First-principles data

Calculations on a substitutional As impurity at the Te site (AsTe) in trigonal Cd3Se2Te [P3m1] (1 in 4) with r²SCAN (remark: doubtful: the moment doesn't fit the electron count, so bands are partly filled on this k-mesh) yield a net spin moment of the cell of 0.555 μB and a largest spin moment on one atom of 0.129 μB. With GGA-PBEsol, we obtain for a substitutional Ga impurity at the Ti site (GaTi) in cubic titanium dioxide [Fd-3m] (1 in 8) a net spin moment of the cell of 1 μB and a largest spin moment on one atom of 0.091 μB.